Calculated properties

| Compound | Case | Theory | Remark | Transition level above valence band of bixbyite In2O3 (+2/+1) [eV] | Transition level above valence band of bixbyite In2O3 (+1/0) [eV] |
|---|---|---|---|---|---|
| Al on In's site near the interface of amorphous Al2O3 on bixbyite In2O3(001) | 1.1 Å into the bixbyite In2O3 from interface 1 | HISS | one site in one model; the same calculation in HSE06 missed its lab check | 1.17 | 1.26 |